DFT results

DFT-HSE06 predicts that F adatom on free-standing monolayer GaTe (remark: the same atoms are lower as another defect; such sites, shapes and spins missed their lab check) has a net spin magnetic moment (q = +1) of 0.0 μB, a nearest-neighbor F–Ga distance in charge state +1 of 1.76 Å, a Δz of F above the outermost atomic plane (q = +1) of 1.95 Å, a Bader charge of F for the defect in charge state +1 of -0.74 e, a net spin magnetic moment (q = 0) of 1 μB and a nearest-neighbor F–Ga distance in charge state 0 of 1.78 Å.
r2SCAN+rVV10 gives the reaction Mo(C6H6)2 → C12H11Mo* + H* (by C-H scission, on the surface's metal atoms) at a full inhibitor layer of aniline (bound by aniline → C6H6N* + ½ H2; 4.5 per nm²) on clean (100) surface of TiN (1.78 nm² of surface per supercell) (remark: a spectator ligand has slipped on or left its metal) a d_TS(C–H), reacting atoms of 1.45 Å, a d_TS(H–Ti), reacting atoms of 2.53 Å and a d_TS(C–Ti), reacting atoms of 2.38 Å.
RPBE gives Ru (space group P63/mmc) (in biaxial tension in (10-10), equal strains in the plane, free along its normal) a true stress averaged over the two in-plane directions at ε_biax = 0.8% of 4.84 GPa, a true stress averaged over the two in-plane directions at ε_biax = 2% of 11.4 GPa and a true stress averaged over the two in-plane directions at ε_biax = 4% of 20.6 GPa.
r2SCAN+rVV10 gives Cu adatom at a close-packed Ir(100) step an adsorption energy difference between the foot of the step and the terrace (step minus terrace, negative if the step is favored) of -0.261 eV.